CdI2-type silicon(IV) sulfide, point defect Cd_Si, 1 out of 9
functional: PET-OMat-S (machine-learned potential)
remark: doubtful: it includes the strain energy of another functional's geometry
substitution energy: 2.96 eV